First-principles data

Task: estimate the r2SCAN result for Ga on Si's site next to Mg on Si's site in 4H-SiC (space group P63mc) (4H polytype, charge 0, Cs symmetry, local vibrational mode: the 3rd highest of 3, mostly of atoms other than the defect's Mg, in a phonon gap) (remark: its lab check passed, but had no case like this).
Answer: change in harmonic vibrational wavenumber when magnesium-26 replaces magnesium-24 in the defect center -0.8 cm-1

Q: What does r2SCAN give for Be on Ga's site next to Si on Ga's site in wurtzite GaN (space group P63mc) (charge 0, Cs symmetry, local vibrational mode: the 2nd highest of 9, mainly a stretch of N-Si) (remark: may lie within the host's longitudinal optical band)?
A: The ²⁸Si→³⁰Si isotope shift of the harmonic frequency for the defect's Si atom is -2.1 cm-1 and the harmonic wavenumber shift Δν for ¹⁵N-for-¹⁴N substitution at one nitrogen atom 1.78 Å from the defect's silicon is -13.0 cm-1.